Calculated properties

formula	system	method	remark	result
vacuum-separated ZrO$_{2}$ (001) slab containing 6 cation layers and constructed from the monoclinic structure (space group P21/c)	2×1 cell, bare, 2 Nd and 1 V_O per 54 Å² cell with Nd substituted for Zr, dopants in the outermost cation layer	one-shot HSE06 on r2SCAN+rVV10 orbitals and geometries	not checked against measurements; includes a lasting rearrangement of the host	solution energy (taking up hexagonal Nd2O3 and giving off monoclinic ZrO2) -0.348 eV per Nd
vacuum-separated Hf$_{0.5}$Zr$_{0.5}$O$_{2}$ (001) slab containing 6 cation layers and constructed from the monoclinic structure (space group P21/c)	layer-ordered Hf/Zr, (2×1) surface cell, no adsorbates, 2 Nd on Hf sites with 1 O vacancy per 53 Å² cell, dopants one cation layer below the surface on the face with the lower pre-doping vacuum level	one-shot HSE06 on r2SCAN+rVV10 orbitals and geometries	not checked against measurements; the doped film is only metastable; includes a move of the O vacancy to the surface	solution energy (taking up hexagonal Nd2O3 and giving off monoclinic HfO2) 0.440 eV per Nd